[LDA] triclinic Bi₄Sb₂Se₄Te₅ in P1, silicon-on-antimony substitution (SiSb) (next to 4 Se and 2 Te), site fraction 1/4: ΔE_sub = 0.52 eV